Formula  System  Method  Remark  Infrared intensity I⊥ (per cell, field perpendicular to the surface plane) [km/mol]
low-cristobalite SiO₂(101) (single-silanol coverage: 4.9 nm⁻²)  band of the bend of OH bonded to Si (mixed with the Si-O stretch of OH bonded to Si; the higher in wavenumber of 2 such; one mode per cell) at the reacting site before the step O-HfCl3* + HCOOH → O-HfCl2(O2CH)* + HCl (earlier: HfCl4 binds at O-H and loses Cl as HCl), 1.6 nm² cell  DFT-PBEsol  not checked against measurements  4.1